First-principles data

When interstitial H near the interface of SiO2 on relaxed Si0.5Ge0.5(001) (1.0 Å from interface 2 on the a-SiO₂ side, q = +1: 1 Ge + 1 Si neighbours, q = -1: 1 Si neighbours) is calculated with HSE06 hybrid DFT (remark: one site in one model), the net spin moment of the cell at charge 0 is 1 μB, the d(H–Si), shortest bond of the H atom, q = 0 is 1.458 Å, the atomic charge of H in the intrinsic atomic orbital basis, charge state 0 is -0.16 e and the largest Hirshfeld atomic magnetic moment, on Ge, in charge state 0 is 0.38 μB.
We ran HSE06 on r2SCAN geometries on interstitial F atom at an edge-type threading dislocation (a-type) in GaN in P6₃mc, no. 186 (Burgers vector 1/3⟨11-20⟩, line along [0001], glide plane (1-100), core structure: 8 ring, one defect per 10.4 Å of line) (remark: the same calculation in r2SCAN missed its lab check in Si; the clean core has a lower form, which was corrected for; the core shifts or is rebuilt, so it depends on the defects' spacing) and found that its defect–dislocation binding energy at E_F = E_V + 0.65 eV, positive for attraction is 3.87 eV and its defect–dislocation binding energy at E_F = E_V + 2.84 eV, positive for attraction is 3.92 eV.
When an ordered monolayer of the phosphonic acid C10H6F17O3P (R-PO(OH)2 → RPO3H* + ½ H2, R = 1H,1H,2H,2H-perfluorodecyl) on bare Ti(0001) (3.37 molecules per nm², 1 per cell) is calculated with r2SCAN+rVV10 on rev-vdW-DF2 geometries (remark: this kind of calculation missed its lab check; r2SCAN+rVV10's magnetism here may be an artefact; such changes were mostly too negative; a packing with broken molecules is lower, so the layer may not last; without spin, though the layer may be magnetic), the ΔΦ is -1.34 eV.
We ran r2SCAN ΔSCF on r2SCAN+rVV10 geometries on a Co atom (bonded to 2 C, and to 4 Co of the surface) of intact adsorbed CoCp2 on bare Co(0001) surface (coverage 1.19 × 10¹⁴ cm⁻²) (remark: not checked against measurements; partly dissociated, with a bond stretched by over 18%; at best metastable, as a reacted form is lower; about the mean of a spin-split line; less sure for a transition metal in a compound) and found that its core-level Co 2p3/2 binding-energy shift (relative to Co bonded to 7 C in gaseous CoCp(CO)2, after adding the adsorbate-free surface's work function) is -3.51 eV, its initial-state part of the Co 2p3/2 shift (relative to Co bonded to 7 C in gaseous CoCp(CO)2, after adding the adsorbate-free surface's work function) is 0.34 eV and its final-state (screening) part of the Co 2p3/2 shift (relative to Co bonded to 7 C in gaseous CoCp(CO)2, after adding the adsorbate-free surface's work function) is -3.85 eV.
We ran PBEsol on HSE06 geometries on Sr replacing Ga in monoclinic Ga₂O₃ (charge state +2, total spin 3/2, Ga site with CN = 6 (avg. Ga–O 2.00 Å), point group ≈ Cs) (remark: a lower, rearranged state exists; a state with opposed spins is lower; the ground state is unsure) and found that its sum of Ga atomic spin populations is -0.03 electrons, its sum of O atomic spin populations is 3.01 electrons and its sum of Sr atomic spin populations is 0.02 electrons.
When a C interstitial paired with Sc replacing Si in 4H-SiC (quasi-cubic Si site, spin moment 0 μB in charge state +3 and 1 μB in charge state +2) is calculated with r2SCAN meta-GGA (remark: the same atoms are lower as another defect; one charge is never the lowest (negative U); an unsure charge correction; one charge would lose its carrier to a band), the ΔQ (+3/+2) is 0.83 amu^½ Å and the maximum displacement of any atom between the q = +3 and q = +2 geometries is 0.08 Å.
When the hydrolytic cleavage of Si(CH₃)(OH)₂-OSiH₃ (model cluster for low-k SiOCH) at its Si–O bond with the aid of H₃PO₄ in aqueous medium (explicit solvation by 3 further H2O, 1 mol dm⁻³ etchant, by an associative mechanism) is calculated with ωB97M-V/C-PCM//B3LYP-D4 (remark: this method missed its lab check; a structure keeps a stray imaginary mode), the Gibbs free energy change from the separated reactants to the product complex at 25 °C is 31.3 kJ/mol.
We ran transition-state theory on RPBE//r2SCAN+rVV10 on the ligand transfer F* + SiHCl(CH3)2 → Cl* + SiHF(CH3)2, which hands Cl to a top Ca atom (originally bonded to 7 F) on CaF2(111) (1.52 nm² cell) (remark: r2SCAN+rVV10 missed its lab check on barriers; a barrierless path may exist; a lower path may exist) and found that its base-10 logarithm of the forward rate per unoccupied site in s⁻¹, from the gas at 1 Torr, 150 °C is -14.1, its base-10 logarithm of the forward rate per unoccupied site in s⁻¹, from the gas at 1 Torr, 250 °C is -11.3 and its base-10 logarithm of the forward rate per unoccupied site in s⁻¹, from the gas at 1 Torr, 350 °C is -9.4.
We ran ωB97X-D3(BJ) on the reactant complex of the gas-phase protolysis Ga(C2H5)2F + HF → Ga(C2H5)F2 + C2H6 (singlet) and found that its H-C internuclear distance for the bond formed in going from reactants to products is 3.36 Å and its H-C Mayer bond order (bond formed by the reaction) is 0.00.
When a Si atom (in Cl2Si; bonded to 2 Cl, and to 2 O of the surface) of the adsorbed product of the step SiCl3* → SiCl2* + Cl* (earlier: Si2Cl6 dissociates at its bond to SiCl3; SiCl3 = trichlorosilyl) on clean wz-ZnO(101̄0) surface (coverage 0.75 × 10¹⁴ cm⁻²) is calculated with r2SCAN on r2SCAN+rVV10 geometries (remark: the product may have lower forms), the Q_Bader of Si (ground state) is 3.04 e, the Bader charge on Si in the core-hole state, including the charge of the hole is 2.84 e and the ΔN_Bader of the adsorbate (core-hole state minus ground state, overestimates charge transfer) is 0.47.
When interstitial He in cubic Sc2O3 in Ia-3 (in the lowest form on its migration path) is calculated with HSE06 hybrid DFT (remark: not checked against measurements), the minimum principal component of the elastic dipole tensor for q = 0 (positive = expansive) is 2.4 eV, the intermediate eigenvalue of the elastic dipole tensor in charge state 0 (positive for lattice expansion) is 3.3 eV and the largest principal value of the elastic dipole tensor in charge state 0 (positive for lattice expansion) is 3.3 eV.
We ran optB86b-vdW on a bilayer of SnSSe (Se-Sn-S from the bottom) on ZrS2 midway between AbC AbC and AbC BcA stacking (sites lettered from the bottom, anions in capitals, strained to a common lattice) (remark: not checked against measurements; sensitive to the choice of valence shells) and found that its ΔE relative to AbC AbC stacking is 20.20 meV per unit cell and its interlayer separation measured between the facing planes of atoms is 3.132 Å.
We ran r2SCAN+rVV10 on Ti/C co-substituted B1-AlN (Ti on 2.08% of cation sites, C on 2.08% of anion sites) (fully relaxed Al₄₇TiCN₄₇ supercell, one special quasi-random structure) and found that its average Bader charge of Al is 2.54 e, its average Bader charge of Ti is 2.02 e, its average Bader charge of N is -2.53 e and its average Bader charge of C is -2.75 e.
We ran r2SCAN meta-GGA on the recoil ejection of O from the surface of fluorinated bixbyite Y2O3(111), with 9.3 F per nm² (O knocked outward at 0° to the surface normal, starting 0.35 Å below the highest atom, 3 O-Y bonds to the substrate, 1.94 nm² supercell at 0 K) (remark: not checked against measurements) and found that its energy required to fully detach neutral O without re-optimisation of any atomic positions is 9.91 eV.
When a Hf atom (in C16H41HfN4; bonded to 4 N, and to O of the surface) of reacted Hf(NEt2)4 (turned into C16H41HfN4 (with H from the slab, on O)) on amorphous Al2O3 with 7.2 OH per nm² (coverage 0.45 per nm²) is calculated with HSE06 ΔSCF on r2SCAN+rVV10 geometries (remark: not checked against measurements; one small patch, and a learned potential made the glass; the surface is metastable, as it has a lower form; other products may be lower; less sure for a transition metal in a compound), the core-level Hf 4f7/2 binding-energy shift (relative to Hf bonded to 4 N in gaseous Hf(NEt2)4) is -0.02 eV.
When Cr at an interstitial site in Zn₄SeS₃ in P4̄3m, no. 215 (ordered alloy) is calculated with r2SCAN with HSE06 band edges (remark: a lower state may be missing; less sure for a partly filled d or f shell; the host's gap may be too narrow), the double donor level (2+/+) above E_v is 0.98 eV, the double donor level (2+/+) below E_c is 2.05 eV, the donor level (+/0) above E_v is 2.92 eV and the donor level (+/0) below E_c is 0.12 eV.
We ran HSE06 ΔSCF on r2SCAN geometries on Li replacing Al paired with Ga replacing Al in wurtzite AlN (charge -2, atom: Li with 4 N at 2.01 to 2.06 Å, part of the defect) (remark: such values missed their lab check, which had only other elements) and found that its Li 1s core-level binding energy shift relative to substitutional Li on the Al site in charge state -2 is -0.02 eV.
We ran r2SCAN with semicore states on an O atom (bonded to 2 In and 1 Ga at 1.83 to 2.09 Å) in amorphous In-Ga-Zn oxide (In:Ga:Zn = 2:3:1) (defect-free, quenched sample 5) (remark: such values missed their lab check; a learned potential made the glass) and found that its ¹⁷O quadrupolar coupling constant C_Q is 5.37 MHz.
When the monocation [Ag(C₂H₈N₂)₂]⁺ in water solution (roughly tetrahedral, singlet, ligand bound by 4 amine N; ligand, in any protonation state: ethylenediamine) is calculated with ωB97M-V/SMD//B3LYP-D4 with no outer waters, the lowest silver–amine N Wiberg bond order is 0.13 and the maximal Wiberg bond index from Ag to a ligand amine N atom is 0.15.
When Cr at an interstitial site paired with a substitutional Ga impurity in diamond cubic Si (charge +1, spin 2, about Cs symmetry, nucleus: Cr with 1 Ga at 2.46 Å and 9 Si at 2.52 to 2.82 Å, part of the defect and with the most spin) is calculated with DD-PBE0 on HSE06 geometries, the Voronoi spin population of the atom is 3.423 electrons.
When an In dangling bond (backed by two P and one O) with Ge in place of the In near the interface of Al2O3 on In-terminated InP(001) (0.4 Å into the InP from interface 1, the upper cation-terminated (001) face of InP against Al2O3) is calculated with HSE06 hybrid DFT (remark: one site in one model; includes a wider rearrangement of the stack; a hybrid's energy for a metal is a doubtful reference; not checked against measurements), the passivation reaction energy (negative if exothermic) exchanging atoms with Ge and tetragonal In (Fermi level at mid-gap of InP) is 0.79 eV.
We ran rev-vdW-DF2 on substitutional Rh at a site 4.4 Å below the Ru(101̄1) surface and found that its height of Rh relative to the top atomic plane of the clean surface is -4.37 Å, its displacement Δr of Rh from its nominal lattice site is 0.00 Å, its r(Rh–nearest Ru) is 2.65 Å, its net Bader charge of Rh is -0.20 e and its largest atomic displacement in the host lattice is 0.02 Å.
When gaseous Al(dmae) (name: (2-dimethylaminoethoxo)aluminium) is calculated with binary-encounter-Bethe (BEB) theory on Hartree-Fock orbitals with an ωB97M-V threshold (remark: this method missed its lab check), the peak electron-impact TICS is 16.8 Å².
When the elementary step CHCCHCC* → CHCC* + CHC* over the Al/Ir termination of IrAl(110) after deposition of 15.6 Al atoms per nm² (slab cell with a surface area of 1.02 nm²) is calculated with RPBE//rev-vdW-DF2 (remark: the surface itself rearranges; the barrier may be too high, as the path starts above the reactants' lowest state), the reaction barrier measured from the adsorbed reactant is 1.58 eV.
We ran rev-vdW-DF2 with HSE06 band edges on Cr replacing Sb in stibnite Sb₂S₃ in Pnma, no. 62 (Wyckoff position 4c, 5-fold coordinated by S, mean distance 2.70 Å, elemental reservoirs) (remark: not checked against measurements) and found that its formation energy (E_F = E_g/2) is -0.42 eV and its most stable charge state with the Fermi level at midgap is 0.00 e.
We ran HSE06 on r2SCAN geometries on a Ga atom (with a share of the trapped electrons; neighbours O at 1.83, 1.89 and 1.90 Å; nearest metal Ga at 2.47 Å; 1.27 Å from the defect) at an O vacancy with one H 3.5 Å away (charge -1; as H on metal; the missing O was bonded to 2 Ga and 1 Zn; the metals nearest to the vacant site are Ga at 1.3 Å, Ga at 1.8 Å, Zn at 2.1 Å, Ga at 3.2 Å and Ga at 3.5 Å) in amorphous gallium-zinc oxide (2:1 Ga:Zn) (remark: such values missed their lab check; a learned potential made the glass; metals trap two of the electrons) and found that its ⁷¹Ga quadrupolar coupling constant C_Q is 19.5 MHz and its quadrupolar asymmetry parameter η_Q is 0.27.
We ran rev-vdW-DF2 on the reaction SiN(CH3)2* + H* → HN(CH3)2* + Si* on Co/Si-terminated CoSi2(110) (remark: the saddle is only one stage's, and another may be higher; DFT didn't follow the whole path) and found that its N-Si bond length in the transition state (breaking bond) is 3.06 Å, its length of the forming N-H bond in the transition state is 1.02 Å, its abs(ν_imag) at the TS, rigid slab is 109 cm-1, its net Bader charge of the adsorbate at the transition state is 0.26 e and its ZPE(TS) − ZPE(reactant state) is 0.11 eV.
We ran ωB97M-V//r2SCAN+rVV10 on the reaction O-H* + Ti(NMe2)4 → O-Ti(NMe2)3* + HNMe2 (first ligand exchange) on Ge(100)-(2×1), with one OH and one H on each dimer, and every OH on the same side of the row (1.28 nm² cell) (remark: r2SCAN+rVV10 missed its lab check on barriers; a lower path may exist) and found that its E_a from the adsorbed state is 0.19 eV, its E_TS − E(separated reactants) is -0.74 eV, its reverse barrier from the adsorbed products is 0.79 eV and its effective energy barrier including the desorption step (largest climb from any state to any later state) is 0.19 eV.
We ran r2SCAN ΔSCF on the nearest metal to an H on metal at an O vacancy holding two H (charge 0) in amorphous In-Ga-Zn oxide (In:Ga:Zn = 2:1:1) (remark: not checked against measurements; a learned potential made the glass) and found that its Zn 2p BE shift vs. the defect-free film's Zn mean (average of 4 Zn sites) is 0.36 eV, its lowest Zn 2p binding energy shift among 4 Zn sites with respect to the Zn average in the defect-free film is 0.17 eV, its Zn 2p chemical shift with respect to the average Zn 2p binding energy in the defect-free film, highest of 4 sites where that atom is zinc is 0.54 eV and its Zn 2p binding energy shift scatter (1σ, 4 sites where the selected atom is Zn) is 0.15 eV.
We ran PBEsol on HSE06 geometries on Ir on Hf's site in monoclinic HfO2 in P21/c (charge 0, spin 1/2, about C1 symmetry, nucleus: O with 1 Ir at 1.94 Å and 2 Hf at 2.06 to 2.16 Å, 1.94 Å from the atom with the most spin) and found that its Fermi contact hyperfine coupling a_iso of ¹⁷O is -5.43 MHz, its axial component of the ¹⁷O hyperfine tensor, (A∥ − A_iso)/2 is -14.3 MHz, its ¹⁷O NQCC is -5.13 MHz and its Voronoi spin population of the atom is 0.092 electrons.
When CdTe in F4̄3m, no. 216 (uniaxial deformation normal to the (111) planes, Poisson effect suppressed) is calculated with DFT (PBEsol) (remark: not checked against measurements), the theoretical strength σ_th without Poisson contraction (uniaxial strain, first Cauchy stress peak) is 6.43 GPa and the engineering tensile strain at peak stress is 14.2 %.
We ran DD-r2SCAN on Sn on Ti's site in anatase TiO2 in I41/amd (net spin 1 μB at charge +1 and 0 μB at charge 0) (remark: such values missed their lab check) and found that its E_em for electron capture at q = +1 (vertical, if radiative) is 1.81 eV.